* rhombohedral Al2Ga2BaO7 in R32, no. 155: vdW-DF-cx (remark: doubtful) hole conductivity effective mass (directional harmonic mean) 5.958 m₀
* monoclinic Zn2Cd3MgSe6 in Cm, no. 8: r²SCAN hole conductivity effective mass (directional harmonic mean) 0.357 m₀
* monoclinic Lu2Si2O7 in C2/m, no. 12: WC hole conductivity effective mass (directional harmonic mean) 2.671 m₀
* rhombohedral Pb2SrBr6 in R-3m, no. 166, on the lattice of CaPb2Br6: r2SCAN+rVV10 (remark: doubtful) hole conductivity effective mass (directional harmonic mean) 1.249 m₀
* rhombohedral YbOCl in R-3m, no. 166, -2% uniaxial strain along [11-20]: r2SCAN+D3(BJ) (remark: 4f levels left out) hole conductivity effective mass (directional harmonic mean) 1.863 m₀, strain-induced change in total energy 3.117 meV atom⁻¹, stress along the uniaxial loading direction (positive for tension) -2.692 GPa
* triclinic P4SeO7 in P-1, no. 2, at 8 GPa: r2SCAN+D3(BJ) (remark: doubtful) hole conductivity effective mass (directional harmonic mean) 1.561 m₀
* Be4FeSn in F-43m: AM05 hole conductivity effective mass (directional harmonic mean) 0.409 m₀, G_VRH 105.0 GPa, E_VRH 257.3 GPa, elastic stiffness c11 318.1 GPa, elastic stiffness c12 75.07 GPa
* hexagonal CaBaNH in P63mc, no. 186, -1.2% uniaxial strain along [0001]: vdW-DF-cx hole conductivity effective mass (directional harmonic mean) 1.799 m₀
* monoclinic ZnHgCd2S4 in Pm, no. 6, -3% biaxial strain in the (001) plane: LDA hole conductivity effective mass (directional harmonic mean) 0.278 m₀, strain-induced change in total energy 11.56 meV atom⁻¹, mean in-plane normal stress in the tension-positive convention -2.654 GPa
* NaSrHfNbO6 in F-43m, +3% biaxial strain in the (001) plane, other dimensions held: GGA-PBEsol (remark: doubtful) hole conductivity effective mass (directional harmonic mean) 1.517 m₀
* trigonal PbInScCl6 in P312, no. 149: r²SCAN hole conductivity effective mass (directional harmonic mean) 1.679 m₀
* Y4SiO8 in C2/m: GGA-PBEsol (remark: doubtful) hole conductivity effective mass (directional harmonic mean) 4.056 m₀
* triclinic H2AlCl5 in P1, no. 1: GAM (remark: doubtful) hole conductivity effective mass (directional harmonic mean) 6.312 m₀
* monoclinic C12H14N4O2 in P21/c, no. 14: rVV10 (remark: doubtful) hole conductivity effective mass (directional harmonic mean) 6.624 m₀
* rhombohedral Ge4TeF6 in R3, no. 146: r2SCAN+rVV10 (remark: doubtful) hole conductivity effective mass (directional harmonic mean) 0.438 m₀
* trigonal Mo2SSe2Te in P3m1, no. 156, +1% biaxial strain in the (0001) plane: rev-vdW-DF2 hole conductivity effective mass (directional harmonic mean) 0.941 m₀, strain-induced change in total energy 2.485 meV atom⁻¹, mean in-plane normal stress in the tension-positive convention 1.991 GPa
* wurtzite MgSe: GGA-PBEsol hole conductivity effective mass (directional harmonic mean) 0.522 m₀
* monoclinic LiKRbAs in P21/m, no. 11: r²SCAN (remark: doubtful) hole conductivity effective mass (directional harmonic mean) 4.222 m₀
* hexagonal Bi2Si3Se9 in P63/m, no. 176: r2SCAN+D3(BJ) hole conductivity effective mass (directional harmonic mean) 0.852 m₀
* tetragonal Bi2Sr5OTe in P4/mmm, no. 123, at 1.5 GPa: GGA-PBEsol hole conductivity effective mass (directional harmonic mean) 0.153 m₀
* monoclinic C6H16I2N2Pd in C2/c, no. 15, at 2 GPa: r2SCAN-L (remark: doubtful) hole conductivity effective mass (directional harmonic mean) 2.002 m₀
* Pb4CdS2Te3 in Cm, at 2 GPa: r²SCAN hole conductivity effective mass (directional harmonic mean) 0.221 m₀
* monoclinic C7H8S in P21, no. 4, +3.6% biaxial strain in the (010) plane, other dimensions held: rVV10 hole conductivity effective mass (directional harmonic mean) 6.396 m₀, strain-induced change in total energy 1.508 meV atom⁻¹, mean in-plane normal stress in the tension-positive convention 0.605 GPa
* YAgSe2 in C2/m, -1.5% biaxial strain in the (100) plane: r²SCAN hole conductivity effective mass (directional harmonic mean) 0.386 m₀, strain-induced change in total energy 3.427 meV atom⁻¹, mean in-plane normal stress in the tension-positive convention -1.379 GPa